Simulation summary

Formula	Space group	System	Method	Remark	Result
Ru2CoNiSi8	R3m	-	PET-OMat-S (machine-learned potential)	-	volume 14 A^3/atom
Pb2CuS3	P-6	-	PET-OMat-S (machine-learned potential)	-	isotropic shear modulus μ (Hill approximation) 3.34 GPa; E_VRH 9.70 GPa; elastic stiffness constant C11 64.94 GPa; elastic stiffness constant C12 56.41 GPa; elastic stiffness constant C13 21.05 GPa; elastic stiffness constant C33 31.02 GPa
CaAu5	F-43m	-2% (111) biaxial strain	r2SCAN meta-GGA	-	DOS within ~0.2 eV of E_F 0.314 states/eV per atom
ordered Cd0.5Mg0.5Se	P3m1	-	r2SCAN+SOC	doubtful: it includes the strain energy of another functional's geometry	ΔH_f -1.1 eV per atom
MgPb2Zn3Se6	P31m	-	HSE06 hybrid DFT	-	calculated direct band gap 1.465 eV
CaMgTi2O6	Imm2	-	rSCAN	doubtful: it includes the strain energy of another functional's geometry	ΔH_f -3.3 eV per atom
CdI2-type iridium ditelluride	-	-	DFT (PBE)	-	DOS within ~0.2 eV of E_F 0.585 states/eV per atom; average Fermi velocity 5.926 10⁵ m/s
Sc4In2AlN7	R3m	-	DFT (PBE)	-	length of lattice vector a 3.203 Å; unit-cell parameter c 54.52 Å; mass density 5.496 g/cc; avg. NN distance r_NN 2.236 Å; minimum first-shell coordination distance d_min of Al 2.150 Å; maximum first-shell bond length around aluminum 2.168 Å
Al3N2As	Imm2	-	PBE+D4	-	volume 13 A^3/atom
HfCoNiSi2	F222	F222 ordering	SevenNet-0 (machine-learned potential)	-	isotropic shear modulus μ (Hill approximation) 45.47 GPa; E_VRH 125.6 GPa; maximum phonon frequency at Γ (simulation cell) 492.0 cm^-1; total energy with respect to the I-4m2-ordered phase -3.332 meV/atom
MoTaC2	P-3m1	-	MACE-MPA-0 (machine-learned potential)	-	lowest Γ-point phonon frequency excluding acoustic modes (imaginary reported as negative) 94.41 cm^-1
In2Ga2N3F3	R3	-	r2SCAN meta-GGA	doubtful	harmonic average of the effective mass of holes over crystal directions 0.439 m_0